Formula & System & Method & Result \\
\hline
beta-gallia & defect pair of substitutional Fe on the Ga site and substitutional Li on the Ga site, charge +1, spin 3, on the Ga site with 4 O at a mean 1.84 Å and the Ga site with 6 O at a mean 2.00 Å, about C1 symmetry & r2SCAN on HSE06 geometries & total net spin on iron atoms 3.37 electrons; total net spin on gallium atoms -0.01 electrons; total net spin on lithium atoms 0.00 electrons; total net spin on oxygen atoms 2.65 electrons \\
MgO (magnesium monoxide) & substitutional Fe on the Mg site, charge state +1, S = 5/2, approximately Oh symmetry & r2SCAN on HSE06 geometries & total net spin on iron atoms 4.16 electrons; total net spin on magnesium atoms 0.03 electrons; total net spin on oxygen atoms 0.81 electrons \\
GaN (gallium mononitride) & defect pair of substitutional Fe on the Ga site and substitutional Li on the Ga site, q = -2, S = 5/2, approximate Cs symmetry & PBEsol on HSE06 geometries & total net spin on iron atoms 3.80 electrons; total net spin on gallium atoms 0.18 electrons; total net spin on lithium atoms 0.01 electrons; total net spin on nitrogen atoms 1.01 electrons \\